Calculations on melt-quenched amorphous Si0.873N0.127:H (37 at.% H, ρ = 1.890 g/cm³) with r2SCAN+rVV10 (remark: a learned potential made the glass) yield a pressure in the simulation cell of 0.7 GPa.
Calculations on melt-quenched amorphous Si0.443C0.139N0.418:H (21 at.% H, ρ = 2.278 g/cm³) with r2SCAN+rVV10 (remark: a learned potential made the glass) yield a pressure in the simulation cell of -3.2 GPa.
With r2SCAN+rVV10, we obtain for amorphous C64B18Si18 at 2.051 g/cm³ (remark: a learned potential made the glass) a pressure in the simulation cell of -4.2 GPa.
With r2SCAN+rVV10, we obtain for amorphous C65H35 at 1.858 g/cm³ (remark: a learned potential made the glass) a pressure in the simulation cell of 4.2 GPa.
Calculations on melt-quenched amorphous C:H (44 at.% H, ρ = 1.779 g/cm³) with r2SCAN+rVV10 (remark: a learned potential made the glass) yield a pressure in the simulation cell of 7.6 GPa.
Calculations on melt-quenched amorphous Si:H (46 at.% H, ρ = 1.704 g/cm³) with r2SCAN+rVV10 (remark: a learned potential made the glass) yield a pressure in the simulation cell of 1.1 GPa.
Calculations on melt-quenched amorphous Si0.47C0.53:H (34 at.% H, ρ = 2.326 g/cm³) with r2SCAN+rVV10 (remark: a learned potential made the glass) yield a pressure in the simulation cell of 0.7 GPa.
With r2SCAN+rVV10, we obtain for melt-quenched amorphous B0.385C0.615:H (9 at.% H, ρ = 2.450 g/cm³) (remark: a learned potential made the glass) a pressure in the simulation cell of 3.6 GPa.
With r2SCAN+rVV10, we obtain for melt-quenched amorphous B0.808N0.192:H (27 at.% H, ρ = 2.428 g/cm³) (remark: a learned potential made the glass; the glass is under strong stress; the alloy has partly unmixed) a pressure in the simulation cell of 20.8 GPa.
Calculations on melt-quenched amorphous SiC1.128 (ρ = 2.746 g/cm³) with r2SCAN+rVV10 (remark: a learned potential made the glass) yield a pressure in the simulation cell of -9.9 GPa.
With r2SCAN+rVV10, we obtain for amorphous C34Si29H19N18 at 2.584 g/cm³ (remark: a learned potential made the glass) a pressure in the simulation cell of 0.5 GPa.
Calculations on melt-quenched amorphous SiN0.786 (ρ = 2.608 g/cm³) with r2SCAN+rVV10 (remark: a learned potential made the glass) yield a pressure in the simulation cell of -3.6 GPa.